Compound  System  Method  Remark  Activation energy of the reverse reaction starting from the adsorbed products [eV]  ΔE‡_overall, largest rise from any state to a subsequent one, desorption step included [eV]
α-cristobalite SiO2(101) with single silanols (one OH per surface Si) at 4.9 per nm²  reaction O-Mo(NMe2)3* + H2O → O-Mo(NMe2)2(OH)* + HNMe2 (co-reactant's ligand exchange; following O-H* + Mo(NMe2)4 → O-Mo(NMe2)3* + HNMe2; the grafted Mo is bonded to one O of the surface), 1.63 nm² surface cell  ωB97M-V//r2SCAN+rVV10  r2SCAN+rVV10 missed its lab check on barriers; a lower path may exist; a structure isn't fully relaxed  0.44  0.95